Simulation summary

Task: estimate the HSE06 on r2SCAN+rVV10 geometries result for polar orthorhombic (Pca21) Hf0.5Zr0.5O2 with Sc on 6.25% of the cation sites, compensating vacancies on 1.56% of the O sites and uncompensated vacancies on 1.56% of the O sites (stress-free, one quasi-random Hf15Zr15Sc2O62 cell, lowest unconstrained path found for polarization reversal in 32 formula units).
Answer: theoretical band gap Eg (at the transition state) 2.20 eV

Q: What does PBEsol on HSE06 geometries give for Sb_Si in α-quartz SiO2 in #154 (spin-1/2 center with charge 0 and roughly C1 symmetry)?
A: The total oxygen spin population is 0.63 electrons, the total antimony spin population is 0.35 electrons and the total silicon spin population is 0.01 electrons.

Task: estimate the HSE06 ΔSCF result for an O atom (bonded to 3 Si at 1.80 to 1.86 Å; 1.8 Å from the defect's centre; 2.1 Å into the amorphous Si3N4 from the interface) at a Si dangling bond (backed by three N) (charge +1; 2.0 Å into the amorphous Si3N4 from the interface) in a stack of SiO2/Si3N4 interface model 2 (remark: atoms' shifts narrowly missed their lab check; one small model of the interface; includes this model's interface dipole).
Answer: O 1s core-level shift with respect to the mean binding energy in the interior of a-SiO2 without the defect 1.45 eV

Q: What does PBEsol (partly with r2SCAN force constants) + T-matrix and Boltzmann transport give for Au on In's site in ZnInGaO4 in R3m (ordered model, charge +2, no free-carrier scattering, 1e20 defects/cm³, 300 K, relaxation-time approximation) (remark: the same calculation in r2SCAN missed its lab check on dopants that give free carriers; the defect's scattering is probably a little low; the change in the bonds probably reaches beyond the atoms calculated; the real, disordered material conducts heat much less well)?
A: The frequency at which the cumulative κL reaches 50% of its total is 1.4 THz and the phonon mean-free-path threshold below which 50% of heat conduction occurs is 230 nm.

Q: What does optB88-vdW on rev-vdW-DF2 geometries give for an ordered monolayer of the phosphonic acid C6H6F9O3P (R-PO(OH)2 → RPO3H* + H*, R = 1H,1H,2H,2H-perfluorohexyl, H* on a surface anion) on adsorbate-free monoclinic HfO2(-111) surface (3.44 molecules per square nanometre, with 3 in the computational cell) (remark: not checked against measurements)?
A: The reaction energy per molecule relative to the uncoated surface and gas-phase molecules (negative = favorable) is -3.99 eV.

Task: estimate the r2SCAN+rVV10 result for a C atom (bonded to 3 H and C; C-C 1.48 Å) of intact adsorbed acetylacetone (enol) on bare, unpassivated (0001) surface of the α polymorph of Al2O3 (at a coverage of 0.73/nm²) (remark: at best metastable, as a reacted form is lower).
Answer: shortest C–H bond length 1.09 Å, longest C-H bond distance 1.10 Å and height along the surface normal, measured from the adsorbate-free slab's topmost heavy atom 2.8 Å

Task: estimate the r2SCAN+rVV10 result for the reaction MoF5* + H2 → MoHF4* + HF on β-Si3N4(0001) with 6.0 OH and 6.0 NH per nm², carrying the product of O-H* + MoF6 → O-MoF5* + HF (slab cell with a surface area of 1.50 nm²) (remark: the slab has a lower form).
Answer: partial charge of the reacting Mo atom at the transition state from Bader analysis 3.00 e and partial charge of the reacting F atom at the transition state from Bader analysis -0.65 e

Q: What does transition-state theory on rev-vdW-DF2//r2SCAN+rVV10 give for the reaction [C4H7O]* + Hf(NEtMe)4 → NEtMe* + [C4H7O]Hf(NEtMe)3* (Hf(NEtMe)4 = tetrakis(ethylmethylamido)hafnium) at a full inhibitor layer of butanal (bound by butanal → C4H7O* + ½ H2; 3.8 per nm²) on clean Ru(0001) (10 Pa gas pressure, 1.57 nm² cell) (remark: not checked against measurements; from a constrained structure, not a true saddle; with estimated vibrations)?
A: The log10(k/s⁻¹) from the adsorbed state at 250 °C is -9.3.

Q: What does ωB97M-V/SMD//B3LYP-D4 give for the second intermediate in the aqueous cleavage of the Si-N bond of Si(NH2)2F-NH2 (a cluster model of silicon nitride) by water (3 further explicit waters, in pure water, associative path; at this point: adduct)?
A: The Si–N(leaving group) Wiberg bond index is 0.41, the q_IAO(central Si) is 1.81 e, the leaving-nitrogen IAO charge is -0.77 e and the Si–O Wiberg index for the newly created bond is 0.66.

Task: estimate the RPBE ΔSCF on r2SCAN+rVV10 geometries result for an N atom (bonded to 2 C and Zr, and to Mo of the surface; one of 3 alike) of intact adsorbed Zr(NMe2)4 on clean Mo(110) (at a coverage of 0.89/nm²) (remark: not checked against measurements).
Answer: N 1s photoemission binding-energy shift ΔEb from the N site bonded to 2 C and Zr in the gas-phase TDMAZr precursor, corrected by adding the surface's pre-adsorption work function 0.30 eV

Task: estimate the r2SCAN+rVV10 result for H-terminated Si(110) (one H per top Si atom) with 3.2 HF per nm² adsorbed (A = 1.25 nm² per surface cell) (remark: a rebuilt layer, which a real surface needn't reach; from a provisional projection).
Answer: average ICOHP of the intact Si–Si back bonds before surface modification, for a lifted surface Si that binds 3 added F -5.58 eV and mean ICOHP of unbroken backbonds to Si after surface modification (lifted surface Si bound to 3 of the added F atoms) -6.17 eV

Q: What does DFT-r2SCAN give for an O atom (bonded to 2 In and 1 Zn; 3.06 Å from the defect) at an O vacancy (charge 0; the missing O was bonded to 1 In, 1 Ga and 2 Zn; nearest metals Ga at 1.4 Å, Zn at 1.4 Å, In at 2.5 Å, Zn at 2.7 Å and Zn at 3.4 Å) in amorphous In-Ga-Zn oxide (In:Ga:Zn = 1:3:2) (remark: such values missed their lab check; a learned potential made the glass; the sign means little, as η is near 1)?
A: The ¹⁷O quadrupole coupling C_Q (eQV_zz/h) is -4.76 MHz and the quadrupolar asymmetry is 0.94.